Simulation summary

SiH(NMe2)3 adsorbed on α-quartz SiO2(0001) with 9.7 geminal silanols per nm², coverage 0.70 per nm², intact by r²SCAN+rVV10 => shortest donor-H-to-acceptor distance in O-H···N hydrogen bonds from the surface 1.67 Å, maximum change in Si–N bond length upon adsorption 0.050 Å, maximum change in C–N bond length upon adsorption 0.023 Å
TiCp2Cl2 adsorbed on hydroxylated α-Al2O3(0001), with 15.3 bridging OH per nm², coverage 0.73 per nm², intact by r²SCAN+rVV10 => shortest donor-H-to-acceptor distance in O-H···Cl hydrogen bonds from the surface 2.39 Å, maximum change in Ti–C bond length upon adsorption -0.040 Å, maximum change in Ti–Cl bond length upon adsorption 0.037 Å, maximum adsorption-induced C–C bond length change 0.017 Å
SiMe3(NEt2) adsorbed on amorphous Si3N4 with 4.3 NH2 and 4.3 NH per nm², coverage 0.86 per nm², intact by r²SCAN+rVV10 (remark: one small patch, and a learned potential made the glass; the surface is metastable, as it has a lower form) => d_min(H···N) for N-H···N hydrogen bonds donated by the surface 2.24 Å, maximum change in Si–N bond length upon adsorption 0.029 Å, maximum change in C–N bond length upon adsorption 0.015 Å